Calculated properties

MACE-MPA-0+D3(BJ) (machine-learned potential) gives an atomically thin sheet of Hf₃S₈Ti (strained -2% along both in-plane axes) a lowest zone-centre optic mode frequency (negative when imaginary) of 31.37 cm^-1. SevenNet-0 (machine-learned potential) predicts that Sr3YSi8 [R32] has a single-crystal elastic constant C11 of 75.48 GPa, a single-crystal elastic constant C12 of 60.61 GPa, a single-crystal elastic constant C13 of 53.79 GPa, a single-crystal elastic constant C33 of 95.25 GPa and a single-crystal elastic constant C44 of 2.46 GPa. GW (G0W0 from PBE) gives rhombohedral Be₃CdSSe₃ [R3m] a calculated E_gap of 3.6 eV. PBE predicts that Li2NbBiO6 [R3] (+2% uniaxial strain along [0001], other dimensions held) has a hole conductivity effective mass (directional harmonic mean) of 1.981 mₑ, an elastic strain energy of 1.349 meV/atom and a uniaxial stress (tension positive) of 1.701 GPa. MACE-MPA-0 (machine-learned potential) gives rhombohedral As₃HgNaO₆ [R3] (remark: without LO-TO splitting) an ω_max(Γ) of 772 cm^-1. PBE+D3(BJ) predicts that Mo3ReS6Se2 [P3m1] (+3% biaxial strain in the (0001) plane) has an elastic strain energy of 19.49 meV/atom and an average in-plane stress (tensile positive) of 5.459 GPa. PBE predicts that InGa2Bi3 [P3m1] (+1.6% biaxial strain in the (0001) plane) has a cell volume per atom of 36 Å³ per atom. PET-OMAD-S+D3(BJ) (machine-learned potential) predicts that trigonal GaIn₃Se₂Te₂ [P3m1] has a lowest zone-centre optic mode frequency (negative when imaginary) of 20.16 cm^-1. GFN1-xTB (tight binding) gives rhombohedral Ge₉Si [R3m] (biaxially strained by -3.6% in the (0001) plane) a cell volume per atom of 23 Å³ per atom. PBEsol gives tetragonal HfSe₆SnSr₂ [P4/mmm] (at 2.5 GPa) a cell volume per atom of 27 Å³ per atom. EAM (force field) gives orthorhombic AuNi₃ [Imm2] a polycrystalline shear modulus in the Voigt-Reuss-Hill approximation of 45.40 GPa, an E_Hill of 122.9 GPa, a Poisson's ratio (Voigt–Reuss–Hill average) of 0.353, a vL (polycrystal) of 4.026 km/s, a vt (polycrystal) of 1.917 km/s and a Debye temperature from elastic wave velocities of 276.4 K. PET-MAD-S 1.6 (machine-learned potential) predicts that trigonal SeTeZn₂ [P3m1] (biaxially strained by -1.5% in the (112̄0) plane) has a lowest zone-centre optic mode frequency (negative when imaginary) of 48.42 cm^-1. r²SCAN predicts that Ta2CS [R-3m] (-3.6% biaxial strain in the (10-10) plane) has a DOS within ~0.2 eV of EF of 0.389 states/eV per atom, a ⟨vF⟩ of 5.402 10⁵ m/s, an elastic strain energy of 48.31 meV/atom and an average in-plane stress (tensile positive) of -15.93 GPa. SevenNet-0 (machine-learned potential) gives CoNiGeSi [Pmn21] (-1.2% uniaxial strain along [010]) an elastic strain energy of 0.378 meV/atom and a uniaxial stress (tension positive) of -0.784 GPa. When O3RuSr (orthorhombic perovskite, Pnma) at ambient pressure is measured, the density is 6518 kg/m³. PBE gives cubic O₃RuSr (at 10 GPa) an a-axis length of 3.893 Å, a mass density of 6.663 g cm⁻³, an avg. NN distance rNN of 2.108 Å, a d_min(Sr–first shell) of 2.753 Å, a maximum first-shell Sr–neighbour separation r_max of 2.753 Å and a ΔV/V of -5.227 %. In experiments on unstrained MgO (Fm-3m), the band gap is 7.8 eV (direct). PBE+D3(BJ) predicts that periclase (MgO) (uniaxial strain ∥ [111]: -2.4%) has a calculated E_gap of 5.1 eV.